trigonal ordered HfSe0.5S1.5 [P-3m1, #164] was studied in PET-OMat-S+D3(BJ) (machine-learned potential), where its energy of mixing from HfS2 and HfSe2 in the P-3m1 structure equals 3.273 meV/atom.